DFT results

formula & space group & system & functional & remark & result \\
\hline
Ba3Tl2P4 & No. 15 & - & r²SCAN & - & volume 31.1 Å³ per atom \\
Ba2UCuO6 & I4/m & - & PBEsol+U & - & net magnetic moment 0.10 μB per atom \\
PbNi2Br6 & No. 162 & - & r2SCAN+rVV10 & - & hole mass (harmonic mean over directions) 1.992 m_e; shear modulus (Hill average) 7.94 GPa; Young's modulus (Hill average) 21.27 GPa; elastic constant C11 64.07 GPa; elastic constant C12 24.53 GPa; elastic constant C13 7.42 GPa \\
Mo5Al2C3 & No. 166 & - & PET-OMat-S (machine-learned potential) & - & elastic constant C44 117.0 GPa; Poisson's ratio (Hill average) 0.279; longitudinal speed of sound in a polycrystal 6.722 km/s; transverse speed of sound in a polycrystal 3.721 km/s; elastic Debye temperature 527.5 K \\
LuGa2Al2 & No. 139 & +2% biaxial strain in the (001) plane & GGA-PBEsol & doubtful & energy relative to the unstrained cell 5.714 meV/atom \\
Sc3InN4 & C2/c & +3% biaxial strain in the (001) plane & HSE & - & calculated smallest direct gap 2.028 eV \\
trilithium tantalate & No. 217 & - & GGA-PBEsol & - & shear modulus (Hill average) 64.68 GPa; Young's modulus (Hill average) 160.3 GPa; elastic constant C11 158.3 GPa; elastic constant C12 74.51 GPa; elastic constant C44 86.51 GPa \\
Pt3Rh2CuAl6 & No. 65 & - & LAK & - & calculated band gap 0.00 eV \\
Li2GeSe3 & No. 9 & - & r²SCAN & doubtful & mean electron effective mass 1.12 electron masses \\
Ti5Co3 & No. 123 & at 9 GPa & LDA & doubtful: the result may owe much to the strain of another method's geometry & net magnetic moment 0.01 μB per atom \\
ordered Sn0.5Si0.375Ge0.125 & No. 156 & +0.75% biaxial strain in the (0001) plane & HSE & - & volume 27.7 Å³ per atom \\
Hf2Cu2GaSiAs2 & P-4m2 & - & PET-OMat-S (machine-learned potential) & - & lowest optical phonon at the zone centre (negative if imaginary) 71.46 cm⁻¹ \\